Calculated properties

| formula | space group | case | theory | remark | result |
|---|---|---|---|---|---|
| hydroxylated (0001) surface of α-quartz SiO₂ (geminal silanols, 9.7 OH/nm²) | - | ordered monolayer of the aminosilane C11H19NSi (O-H* + R-SiMe2(NMe2) → O-SiMe2R* + HNMe2, R = benzyl), areal density 2.44 nm⁻², 2-molecule supercell | r²SCAN+rVV10 on rev-vdW-DF2 geometries | not checked against measurements | monolayer formation energy per molecule from the uncoated substrate and the vapor (negative values favorable) -0.97 eV |
| amorphous Ga-Zn mixed oxide with a molar Ga-to-Zn ratio of 5:1 | - | Zn atom (bonded to 5 O; to 4 O without the defect; 2.95 Å from the defect) at interstitial H (charge -1; as a hydroxyl; nearest metals Ga at 2.4 Å, Ga at 2.6 Å, Zn at 2.6 Å, Ga at 2.7 Å and Zn at 2.9 Å) | r2SCAN meta-GGA | not checked against measurements; a learned potential made the glass; metals trap two of the electrons; includes a lasting rearrangement of the glass; without the cell's charged background, about 0.2 eV higher per unit of positive charge; with the core hole its sign may differ | initial-state Zn 1s core-level binding energy shift relative to the Zn average in the defect-free film -0.01 eV; change in the atom's initial-state Zn 1s binding energy on introducing the defect 0.12 eV |
| amorphous oxide with a metal composition of In:Ga:Zn = 10:1:1 | - | O atom (bonded to 3 In and 1 Zn; to 4 In without the defect; 2.90 Å from the defect) at an O vacancy holding one H (charge -1; as H on metal; the missing O was bonded to 4 In; nearest metals In at 2.0 Å, In at 2.4 Å, Zn at 2.6 Å, In at 2.8 Å and In at 2.8 Å) | r2SCAN meta-GGA | such values missed their lab check; a learned potential made the glass; it may ionize in a larger cell; metals trap two of the electrons, and in HSE06 such forms are almost never as stable as charge +1; includes a lasting rearrangement of the glass | ¹⁷O quadrupole coupling constant (C_Q) 2.63 MHz; asymmetry parameter η of the electric field gradient tensor 0.78 |
| GaN, layered hexagonal, buckling suppressed by constraint, Gd dopant on 33.3% of cation sites | - | Ga₃₂Gd₁₆N₄₈ SQS supercell, one configuration, coherent with wurtzite (0001) at +3% biaxial strain | r²SCAN+rVV10 | not checked against measurements | total energy relative to the wurtzite-structure film 250.3 meV per formula unit |
| BN (boron nitride) | F4̄3m, #216 | Co_{B} center, charge 0, spin 1, about Cs symmetry, nucleus: B with 4 N at 1.53 to 1.58 Å, 2.6 Å from the atom with the most spin, mean of 2 alike | DD-PBE0 on HSE06 geometries | the sign means little, as η is near 1 | ¹¹B nuclear quadrupole coupling eQV_zz/h 0.22 MHz |
| W-site Zn in amorphous Ni₅₅W₄₅ | - | averaged over sites | r2SCAN meta-GGA | a learned potential made the glass | net atomic charge of Zn from Bader analysis 0.04 e; Bader atomic volume of Zn 11.9 Å^3; magnetic moment of Zn 0 μ_B; minimum interatomic distance to Zn 2.41 Å |
| bare C54-TiSi2(001) | - | C atom (bonded to O and Co, and to 2 Si and Ti of the surface; one of 4 alike) of intact adsorbed dicobalt hexacarbonyl tert-butylacetylene, coverage 0.64 per nm² | RPBE ΔSCF on r²SCAN+rVV10 geometries | its lab check passed, but had no case like this; the thin slab distorts; the surface is metastable, as it has a lower form; partly dissociated, with a bond stretched by over 18% | EB(C 1s) (EF = 0, calibrated to one experimental line) 284.55 eV |
| SiO2 on Si(110) | - | added P atom (bonded to 3 O at 1.59 to 1.64 Å; 4.3 Å into the amorphous SiO2 from the interface) at a Si dangling bond (backed by three O) with P in place of the Si (charge 0; 4.3 Å into the amorphous SiO2 from the interface) in a stack | r²SCAN ΔSCF on HSE06 geometries | atoms' shifts narrowly missed their lab check; one small model of the interface | P 2p3/2 BE (vs. Si VBM, calibrated to one measured peak) 132.88 eV |